According to PBEsol on HSE06 geometries, a pair made of an oxygen-site vacancy and zirconium incorporated on the hafnium sublattice in monoclinic hafnium(IV) oxide (charge -1, spin 1/2, on the O site with 4 Hf at a mean 2.20 Å, about C1 symmetry, nucleus: O with 2 Hf at 2.00 to 2.08 Å and 1 Zr at 2.12 Å, 2.12 Å from the atom with the most spin) has a ¹⁷O Fermi contact term of 0.57 MHz, an anisotropic ¹⁷O hyperfine coupling constant b (A∥ = a + 2b) of -2.89 MHz, a ¹⁷O quadrupolar coupling constant CQ of 0.62 MHz and a net unpaired spin inside the atomic Voronoi polyhedron of 0.047 electrons.
At the DD-PBE0 on HSE06 geometries level, a pair made of a magnesium-site vacancy and nitrogen incorporated on the oxygen sublattice in rock-salt magnesium monoxide (charge -1, spin 1, about C2v symmetry, nucleus: O with 6 Mg at 2.09 to 2.11 Å, 3.01 Å from the atom with the most spin, mean of 2 alike) shows a ¹⁷O Fermi contact term of 1.38 MHz, an anisotropic ¹⁷O hyperfine coupling constant b (A∥ = a + 2b) of -0.13 MHz and a net unpaired spin inside the atomic Voronoi polyhedron of -0.003 electrons.
According to PBEsol on HSE06 geometries, a pair made of nitrogen incorporated on the oxygen sublattice and nitrogen incorporated on the oxygen sublattice in theta-aluminum(III) oxide (charge -1, spin 1/2, on the O site with 3 Al at a mean 1.79 Å and the O site with 3 Al at a mean 1.79 Å, about C2h symmetry, nucleus: O with 3 Al at 1.75 to 1.90 Å, 2.81 Å from the atom with the most spin, mean of 4 alike) (remark: this charge is never the stable one) has a ¹⁷O Fermi contact term of -1.38 MHz, an anisotropic ¹⁷O hyperfine coupling constant b (A∥ = a + 2b) of -1.18 MHz, a ¹⁷O quadrupolar coupling constant CQ of 2.74 MHz and a net unpaired spin inside the atomic Voronoi polyhedron of 0.007 electrons.
According to DD-PBE0 on HSE06 geometries, a pair made of magnesium incorporated on the indium sublattice and magnesium incorporated on the indium sublattice in c-diindium trioxide (charge -1, spin 1/2, on the In site with 6 O at a mean 2.18 Å and the In site with 6 O at a mean 2.19 Å, about C1 symmetry, nucleus: O with 3 In at 2.14 to 2.20 Å and 1 Mg at 2.18 Å, 2.8 Å from the atom with the most spin) (remark: this charge is never the stable one) has a ¹⁷O Fermi contact term of -4.30 MHz, an anisotropic ¹⁷O hyperfine coupling constant b (A∥ = a + 2b) of -7.16 MHz, a ¹⁷O quadrupolar coupling constant CQ of 3.75 MHz and a net unpaired spin inside the atomic Voronoi polyhedron of 0.039 electrons.
According to DFT-HSE06, antimony incorporated on the yttrium sublattice in cubic yttrium sesquioxide (Ia-3) (charge -3, spin 1/2, on the Y site with 6 O at a mean 2.28 Å, about C2 symmetry, nucleus: O with 1 Sb at 2.15 Å and 3 Y at 2.15 to 2.18 Å, 2.15 Å from the atom with the most spin, mean of 2 alike) (remark: this charge is never the stable one) has a ¹⁷O Fermi contact term of -24.3 MHz, an anisotropic ¹⁷O hyperfine coupling constant b (A∥ = a + 2b) of -13.1 MHz, a ¹⁷O quadrupolar coupling constant CQ of -2.22 MHz, an asymmetry parameter of the electric-field-gradient (EFG) tensor of 0.35, a net unpaired spin inside the atomic Voronoi polyhedron of 0.091 electrons and a local s-channel spin population (PAW-sphere projection) of 0.003 electrons.
According to r2SCAN on HSE06 geometries, a pair made of an oxygen-site vacancy and fluorine incorporated on the oxygen sublattice in hexagonal lanthanum sesquioxide (P-3m1) (charge -3, spin 1, on the O site with 6 La at a mean 2.73 Å and the O site with 4 La at a mean 2.39 Å, about C1 symmetry, nucleus: O with 4 La at 2.36 to 2.45 Å, 5.97 Å from the atom with the most spin) (remark: the ground state is unsure; in a test radical the isotropic part was over 25% off the all-electron value) has a ¹⁷O Fermi contact term of -3.71 MHz and an anisotropic ¹⁷O hyperfine coupling constant b (A∥ = a + 2b) of -0.35 MHz.
At the r2SCAN on HSE06 geometries level, a pair made of antisite nitrogen on the oxygen sublattice and antisite nitrogen on the oxygen sublattice in sinoite (disilicon dinitride oxide) (charge +1, spin 1/2, about Cs symmetry, nucleus: O with 2 Si at 1.62 Å, 4.01 Å from the atom with the most spin) (remark: in a test radical the isotropic part was over 25% off the all-electron value) shows a ¹⁷O Fermi contact term of -0.93 MHz and an anisotropic ¹⁷O hyperfine coupling constant b (A∥ = a + 2b) of -0.75 MHz.
At the PBEsol on HSE06 geometries level, a pair made of hafnium incorporated on the zirconium sublattice and carbon incorporated on the oxygen sublattice in monoclinic zirconium(IV) oxide (charge +3, spin 1/2, on the O site with 3 Zr at a mean 2.09 Å, about C1 symmetry, nucleus: O with 1 C at 1.39 Å and 3 Zr at 2.21 to 2.63 Å, 1.39 Å from the atom with the most spin) shows a ¹⁷O Fermi contact term of -4.76 MHz, an anisotropic ¹⁷O hyperfine coupling constant b (A∥ = a + 2b) of -14.4 MHz, a ¹⁷O quadrupolar coupling constant CQ of -7.18 MHz and a net unpaired spin inside the atomic Voronoi polyhedron of 0.098 electrons.